Computed values

We ran PBE+D3 on the cadmium indium aluminum oxide CdInAlO4 [R3m, No. 160] (+2% axial strain in the [0001] direction) (remark: doubtful: the differences between the cells may be largely numerical noise or rounding) and found that its average electron effective mass is 0.20 mₑ. When the cesium gold selenide CsAuSe [Cmcm, No. 63] (+1.2% axial strain in the [100] direction) is calculated with PBE, the average ε∞ is 4.277 and the static refractive index n(0) averaged over directions is 2.068. We ran LDA on CrTaS2Se2 [P3m1] (+0.75% biaxial strain in the (0001) plane) and found that its N(E) within ~0.2 eV of EF is 0.546 states/eV per atom, its total energy per atom referenced to zero strain is 1.607 meV/atom and its average in-plane normal stress (+ tensile, − compressive) is 1.826 GPa. We ran revPBE on the lithium indium oxide LiInO2 [P63/mmc, No. 194] (remark: doubtful) and found that its hole eff. mass (directional harmonic avg.) is 1.872 mₑ. When Ca2NH [P-3m1, No. 164] is calculated with PBE, the cell length a is 3.514 Å, the c-axis length is 6.178 Å, the density is 2.392 g/cm³, the mean nearest-neighbour distance is 2.479 Å, the shortest H–neighbor distance in the first coordination shell is 2.717 Å and the distance from hydrogen to the furthest atom in its first coordination sphere is 2.717 Å. When intermetallic PdRh3 [Pm-3m, No. 221] is calculated with WC (remark: doubtful), the mean carrier speed at the Fermi energy is 3.055 10⁵ m/s. We ran PET-OMat-S (machine-learned potential) on Fe4Co3Pt [P4/mmm] and found that its bulk modulus B is 177 GPa. When the sodium lithium niobium oxide NaLiNb2O6 [R3, No. 146] (P = 3 GPa) is calculated with RPBE, the hole eff. mass (directional harmonic avg.) is 2.734 mₑ. When SnCsClI2 [Pmmm, No. 47] (-0.5% axial strain in the [010] direction) is calculated with PBE+D3(BJ), the calculated band gap is 1.7 eV. When In5NP3As [P1, No. 1] (P1 ordering) is calculated with PBEsol (remark: doubtful: it includes the strain energy of another functional's geometry), the formation energy from the elements is -0.1 eV per atom. When the cesium strontium bromide CsSrBr3 [Pnma, No. 62] ((001) in-plane biaxial strain of +3%) is calculated with PBE, the volume is 43 A^3/atom. When PbSiGe2 [R3m] (-3% biaxial strain in the (11-20) plane, other dimensions held) is calculated with PBEsol, the N(E) within ~0.2 eV of EF is 0.125 states/eV per atom. When W4S3Se5 [Cm] is calculated with GFN1-xTB (tight binding), the volume is 18 A^3/atom. When the tantalum chromium aluminum carbide TaCrAlC [P63mc, No. 186] is calculated with r2SCAN (remark: doubtful: it includes the strain energy of another functional's geometry), the formation energy from the elements is -0.3 eV per atom. We ran PBEsol on Ca2Mg4AsBi3 [P3m1, No. 156] and found that its average electron effective mass is 0.06 mₑ. When NaSbTe2 [P3m1] is calculated with PBE+D3(BJ), the hole eff. mass (directional harmonic avg.) is 0.157 mₑ.